Computed values

[ωB97M-V/C-PCM//B3LYP-D4] rupture of the Si–O bond in the Si(OH)2-O moiety of the Si(OH)2O(SiH2O) ring (a cluster mimicking strained SiO2) by H3PO4 in aqueous medium, 3 further explicit waters, etchant at 1 mol/L, associative path (remark: this method missed its lab check; the change with temperature is unreliable): log10 of the reaction rate per bond in 1/s from the Eyring equation at 80 °C with 1 M etchant = 8.4, log10 of the reaction rate per bond in 1/s from the Eyring equation at 160 °C with 1 M etchant = 7.2